{"compound": "NbW2Pt2Al4", "space_group": "C222", "method": "OFR2", "remark": "doubtful: the average over energy may be far from the value at the Fermi level itself, and can even change the other way", "density of electronic states g(E) within roughly 0.2 eV on either side of the Fermi level [states/eV per atom]": 0.694}